formula	system	method	B-O Wiberg bond order (bond to the leaving group)	intrinsic atomic orbital charge on the central B [e]	intrinsic atomic orbital charge on the leaving O [e]	B-O Wiberg bond order (forming bond)
the first transition state in the aqueous cleavage of the B-O bond of BF2-OSi(OH)3 (a cluster model of borosilicate glass) by H3PO4 with H3O⁺	3 further explicit waters, etchant at 1 mol/L, its parts already together, associative path; at this point: B-O forms and H transfer	ωB97M-V/SMD//B3LYP-D4	0.93	1.08	-0.88	0.28